Simulation summary

1. ThNi2Si2 in I4/mmm, (001) surface, no spin: r2SCAN surface energy per unit area 1.91 J/m²
2. SnLa$_{2}$O in I-42d, (112) surface: r2SCAN surface energy per unit area 0.63 J/m²
3. Pt$_{2}$SiP$_{6}$ in P2$_{1}$/c, (10-2) surface: r2SCAN (remark: may be polar) surface energy per unit area 1.22 J/m²
4. TaNi5PoSe in Cmmm, (010) surface, no spin: r²SCAN+rVV10 surface energy per unit area 0.28 J/m²
5. Pt3Sn5Ge in I-4m2, (105) surface: r2SCAN surface energy per unit area 0.68 J/m²
6. Sc$_{2}$C in Fd-3m, (100) surface: r2SCAN surface energy per unit area 1.20 J/m²
7. Hg$_{2}$Au$_{2}$Cu in Cmmm, (041) surface: r2SCAN (remark: perhaps lowered by a distortion) surface energy per unit area 0.63 J/m²
8. Sc2GeO5 in Pnnm, (101) surface: r2SCAN surface energy per unit area 1.02 J/m²
9. Ba$_{3}$KSiS$_{3}$ in Pban, (010) surface: r2SCAN surface energy per unit area 0.33 J/m²
10. La$_{23}$PdO$_{48}$ in Pm, (011) surface: r2SCAN (remark: may be polar) surface energy per unit area 0.73 J/m²
11. Be$_{2}$NdBN$_{3}$H in P-62c, (0001) surface: r2SCAN surface energy per unit area 0.97 J/m²
12. VZnBiCaO$_{6}$ in P2$_{1}$, (012) surface: r2SCAN surface energy per unit area 0.73 J/m²
13. Cd$_{12}$Hg$_{5}$GeSe$_{6}$S$_{12}$ in P1, (011) surface: r²SCAN+rVV10 surface energy per unit area 0.36 J/m²
14. hexagonal SnPt, (11-20) surface: r2SCAN surface energy per unit area 1.16 J/m²
15. tetragonal BaCN$_{2}$, (112) surface: r2SCAN surface energy per unit area 0.51 J/m²
16. Sn$_{3}$Al$_{2}$Ir$_{3}$Os$_{3}$Ta$_{5}$Li$_{2}$ in C2, (201) surface: r2SCAN (remark: may be polar) surface energy per unit area 2.30 J/m²